Calculated properties

dissociative electron attachment to gas-phase CoOBr<sub>2</sub> yielding CoOBr⁻ + Br was studied in r²SCAN-D4//ωB97X-D3(BJ) (remark: not checked against measurements), where its thermodynamic threshold (T = 0 K) equals -0.66 eV. Within CCSD(T)//ωB97X-D3(BJ), the gas-phase dissociative electron attachment e⁻ + SnHEt2 → SnHEt⁻ + C2H5 (remark: not checked against measurements) is found to have a thermodynamic threshold (T = 0 K) of 0.55 eV.